Computed values

## Al5P2As2Sb [Imm2]
DFT-r2SCAN results
lattice constant a: 4.028 Å
b: 4.029 Å
length of lattice vector c: 28.43 Å